| Crystal | Symmetry | System | experiment | Functional | Remark | Result |
|---|---|---|---|---|---|---|
| kesterite Cu2ZnGeS4 | I-4 | - | band gap 1.85 eV (kesterite, direct) | HSE06 | - | theoretical least direct gap 1.91 eV |
| YSc2Mg2 | Cmcm | - | - | r2SCAN | - | density 2.97 g/cm³; energy above competing phases 34 meV/atom; cohesive energy 3.15 eV/atom; states at Fermi level 0.98 per eV per atom |
| triclinic Mg2Mn3O7 | P-1, triclinic | - | - | r2SCAN | - | density 4.27 g/cm³; energy above competing phases 46 meV/atom; cohesive energy 5.10 eV/atom |
| hexagonal MoN | P63/mmc, hexagonal | (10-10) surface | - | PBEsol | - | surface energy 2.32 J/m2 |
| Sr3Sb4 | Fdd2 | - | - | HSE06 | - | theoretical band gap 0.69 eV |
| tetragonal Zr4In2N | I41/amd, tetragonal | - | - | r2SCAN | - | energy of formation -0.83 eV/atom |
| orthorhombic Zr3AsO | Cmcm, orthorhombic | (132) surface | - | r2SCAN | - | surface energy 1.53 J/m2 |
| Li2BaSb2 | I4/mmm | (112) surface | - | r2SCAN+rVV10 | - | surface energy 0.66 J/m2 |
| tetragonal BaCa26(O2)27 | I4/mmm, tetragonal | - | - | r2SCAN | - | density 3.44 g/cm³; energy above competing phases 88 meV/atom; cohesive energy 4.66 eV/atom |
| sulvanite Cu3NbS4 | P-43m | - | - | HSE06+D3 | - | theoretical least direct gap 3.15 eV; theoretical band gap with spin-orbit coupling 2.61 eV; density 4.32 g/cm³; energy above competing phases 9 meV/atom |
| tetragonal Eu3V2O7 | I4/mmm, tetragonal | - | - | r2SCAN | - | density 7.61 g/cm³; energy above competing phases 5 meV/atom; cohesive energy 6.09 eV/atom; states at Fermi level 0.94 per eV per atom |
| orthorhombic MgNiIr | Imma, orthorhombic | - | - | r2SCAN+rVV10 | - | bulk modulus 181 GPa |
| schafarzikite-type CoSb2O4 | - | - | - | r2SCAN+U (on a learned potential's structures, which DFT didn't relax again where its forces were small, with any size correction from that potential's own relaxations) | - | migration barrier for interstitial Cu along the easiest path 0.281 eV |
| rhombohedral La2SbI2 | R-3m, rhombohedral | orbitals: I La Sb | - | r2SCAN+rVV10 | - | share of Sb p in the states at a free layer's Fermi level 3 % |
| tetragonal Ti4TaN4 | I4/m, tetragonal | (310) surface | - | r2SCAN | on (310), with the saddle 0.22 eV below the gas | barrier to splitting gaseous H2 in r2SCAN 0 eV |
| tetragonal Be2SnGeP4 | I-4, tetragonal | - | - | DD-r2SCANH with spin-orbit coupling | - | excess of the least direct gap over the band gap by DD-r2SCANH 0.27 eV |